Crystal	Symmetry	System	Functional	Remark	Result
Ru-Cu-Al compound RuCu3Al8	Pm-3m	neutral aluminum on the copper site (Al_Cu), cell size N_atoms = 24	AM05	-	density of states within about 0.4 eV of the Fermi level 0.390 states/eV per atom
Sc-Zr-In compound ScZrIn	P6_3/mmc	-	PBEsol	-	density of states within about 0.4 eV of the Fermi level 1.203 states/eV per atom
Ca-Pt-Ga compound CaPtGa	P-6m2	neutral vacancy on the calcium sublattice (V_Ca), cell size N_atoms = 36	r2SCAN	-	density of states within about 0.4 eV of the Fermi level 0.513 states/eV per atom
Mg-Pd-Ga compound MgPdGa	I4mm	neutral vacancy on the magnesium sublattice (V_Mg), cell size N_atoms = 27	PBEsol	-	density of states within about 0.4 eV of the Fermi level 0.325 states/eV per atom
Mo-Al compound MoAl5	P6_322	antimony on the molybdenum site (Sb_Mo), 1 in every 8 substituted	r²SCAN+SOC	-	density of states within about 0.4 eV of the Fermi level 0.308 states/eV per atom
Ge3Pt4SiY2	P-4m2	-	PBEsol	-	density of states within about 0.4 eV of the Fermi level 0.479 states/eV per atom
titanium tin platinum sulfide (TiSn2PtS8)	P2/m	-	r²SCAN+D3(BJ)	-	density of states within about 0.4 eV of the Fermi level 0.159 states/eV per atom
scandium cobalt ruthenium carbide (Sc4Co3RuC8)	I-42m	-	r²SCAN+rVV10	-	density of states within about 0.4 eV of the Fermi level 0.350 states/eV per atom; energy of mixing from ScRuC2 and ScCoC2 in the P4/nmm structure 5.167 meV/atom
Sc2PAs	R-3m	neutral P vacancy, 28-atom cell	r2SCAN	-	density of states within about 0.4 eV of the Fermi level 0.221 states/eV per atom
CsUCuS3	Cmcm	-	r2SCAN	-	density of states within about 0.4 eV of the Fermi level 0.341 states/eV per atom; spin polarisation near the Fermi level 99.99 %; largest spin moment on one atom 1.941 μB
Ti-Co-Ni-Al compound TiCoNi2Al4	P4/mmm	hafnium on the titanium site (Hf_Ti), 1 in every 4 substituted	r2SCAN	-	density of states within about 0.4 eV of the Fermi level 0.522 states/eV per atom
TaW2MoS8	P1	neutral S-on-W antisite (site 1 of 2), 24-atom cell	optB88-vdW	-	density of states within about 0.4 eV of the Fermi level 0.181 states/eV per atom
Au-Ga compound AuGa2	I4/mmm	tin on the gallium site (Sn_Ga), -1% biaxial strain in the (001) plane, 1/16 doping	rev-vdW-DF2	-	density of states within about 0.4 eV of the Fermi level 0.292 states/eV per atom
manganese palladium tin antimonide (Mn2Pd4SnSb)	R-3m	-	r2SCAN	-	density of states within about 0.4 eV of the Fermi level 0.388 states/eV per atom; spin polarisation near the Fermi level -6.89 %; largest spin moment on one atom 4.313 μB
Pd-Ag compound PdAg3	Pmmn	neutral silver on the palladium site (Ag_Pd), cell size N_atoms = 32	r2SCAN	-	density of states within about 0.4 eV of the Fermi level 0.258 states/eV per atom
TaNi7	P-6m2	-	HSE06	-	density of states within about 0.4 eV of the Fermi level 0.732 states/eV per atom
iridium mercury oxide (Ir2HgO6)	P-31m	-	TASK	-	density of states within about 0.4 eV of the Fermi level 0.574 states/eV per atom; spin polarisation near the Fermi level -3.93 %; largest spin moment on one atom 0.655 μB
Ti-Co-Ag compound Ti2Co5Ag3	P3m1	cadmium on the silver site (Cd_Ag) (site 1 of 3), x_Cd = 16.7%	PBEsol	-	density of states within about 0.4 eV of the Fermi level 1.055 states/eV per atom; spin polarisation near the Fermi level -44.60 %; net spin moment of the cell 16.16 μB; largest spin moment on one atom 1.701 μB
B2 AlCo	-	-	HSE06	-	density of states within about 0.4 eV of the Fermi level 0.253 states/eV per atom
hafnium titanium carbide (Hf5Ti2C7)	P-1	oxygen on the carbon site (O_C) (site 2 of 4), 1 in every 14 substituted	MS-PBEl	-	density of states within about 0.4 eV of the Fermi level 0.154 states/eV per atom
AsB3In3P5	P3m1	aluminum on the indium site (Al_In) (site 2 of 3), 1 in every 9 substituted	r2SCAN	-	density of states within about 0.4 eV of the Fermi level 0.074 states/eV per atom
Sc-Pd-Zn-In compound Sc2Pd4ZnIn	R-3m	magnesium on the scandium site (Mg_Sc), 1 in every 8 substituted	r²SCAN+SOC	-	density of states within about 0.4 eV of the Fermi level 0.494 states/eV per atom
Rh-Co-Al compound Rh2CoAl4	P4/mmm	neutral aluminum on the cobalt site (Al_Co), cell size N_atoms = 28	HSE06	-	density of states within about 0.4 eV of the Fermi level 0.290 states/eV per atom; spin polarisation near the Fermi level 9.91 %; net spin moment of the cell 3.124 μB; largest spin moment on one atom 1.462 μB
Nb-Mo-Al compound NbMo11Al4	Amm2	cadmium on the aluminum site (Cd_Al) (next to 11 Mo and 1 Nb), 1 in every 8 substituted	PBEsol	-	density of states within about 0.4 eV of the Fermi level 0.435 states/eV per atom
Ba-Pb compound Ba3Pb5	Cmcm	-	HSE06	-	density of states within about 0.4 eV of the Fermi level 0.427 states/eV per atom
NSiTi2	P6_3/mmc	neutral vacancy on the titanium sublattice (V_Ti), cell size N_atoms = 32	HSE06	-	density of states within about 0.4 eV of the Fermi level 0.329 states/eV per atom
Zr-Ni-Al compound ZrNi6Al	P4/mmm	copper on the nickel site (Cu_Ni) (next to 4 Al and 8 Ni), 1 in every 24 substituted	r2SCAN	-	density of states within about 0.4 eV of the Fermi level 0.612 states/eV per atom
cubic perovskite BaNbO3	-	germanium on the niobium site (Ge_Nb), 1 in every 8 substituted	HSE06	doubtful	density of states within about 0.4 eV of the Fermi level 0.218 states/eV per atom
RhIn2S4	Imma	neutral In vacancy (4-fold site), 28-atom cell	MS-B86bl	-	density of states within about 0.4 eV of the Fermi level 0.137 states/eV per atom
Sr-Mg-Sn compound SrMg2Sn2	P4/nmm	-	PBEsol	-	density of states within about 0.4 eV of the Fermi level 0.225 states/eV per atom
titanium vanadium molybdenum nitride (Ti2VMo5N4)	Pmm2	neutral vacancy on the nitrogen sublattice (v_N) (next to 5 Mo and 1 V), cell size N_atoms = 24	r2SCAN	-	density of states within about 0.4 eV of the Fermi level 0.547 states/eV per atom
Cu2Sb2Se5	-	neutral vacancy on the antimony sublattice (V_Sb) in a sheet, cell size N_atoms = 36	HISS	-	density of states within about 0.4 eV of the Fermi level 0.309 states/eV per atom